Simulation summary

TiNi2Ir (P4/mmm); r2SCAN; unscreened intraband plasma energy 3.84 eV; minimum unscreened ħω_p over polarizations 3.58 eV; lowest plasmon energy 23.07 eV; αs (opaque sample) 37 %; visible light transmittance of a 10 nm film 7 %; hyperbolic window width 0.00 eV
La5Ru3Al2 (I2_13); r2SCAN; reflectance at a wavelength of 450 nm 56 %; reflectance at a wavelength of 550 nm 58 %; reflectance at a wavelength of 633 nm 55 %; reflectance at a wavelength of 650 nm 55 %
YNi2Al (Pmmn); r2SCAN; reflectance at a wavelength of 450 nm 52 %; reflectance at a wavelength of 550 nm 58 %; reflectance at a wavelength of 633 nm 63 %; reflectance at a wavelength of 650 nm 63 %
Ba3Al2Bi4 (C2/c); r²SCAN+rVV10; elastic tensor component C44 12.1 GPa; elastic tensor component C55 8.8 GPa; elastic tensor component C66 17.7 GPa; elastic tensor component C15 -5.1 GPa; elastic tensor component C25 -4.8 GPa; elastic tensor component C35 7.2 GPa